clean Ir(111), band of the bend of CH bonded to two C and Ru (the 5th highest in wavenumber of 6 such; 2 modes per cell) at the reacting site after the step RuCp2 → Ru(C5H5)* + C5H5*, computational cell 1.0 nm² in area by r2SCAN+rVV10 (remark: not checked against measurements; the product may have lower forms) → integrated IR absorption intensity per cell, polarised along the surface normal 0.1 km/mol